rev-vdW-DF2 run on Ni(acac)2 adsorbed on Ni/Si-terminated NiSi(111) precovered with 2.6 H per nm², 1.54 nm² cell, acac: acetylacetonate finished: smallest bond length between Ni of the adsorbate and Si of the surface = 2.37 Å, smallest bond length between C of the adsorbate and Si of the surface = 2.05 Å, smallest bond length between O of the adsorbate and Si of the surface = 1.73 Å, longest C–C bond in the adsorbed species = 1.53 Å, d_max(Ni-O) within the adsorbate = 2.13 Å, d_max(C-O) within the adsorbate = 1.46 Å